Calculated properties

When Si-terminated C54-TiSi₂(111) with one Ti atom 4.7 Å below the surface replaced by Ru (axes a < b < c) is calculated with BEEF-vdW on rescaled rev-vdW-DF2 geometries (remark: the same calculation in rev-vdW-DF2 missed its lab check on pure metals; the clean surface is partly reconstructed), the Ru-for-Ti substitution energy vs. solid ruthenium and titanium is 0.59 eV.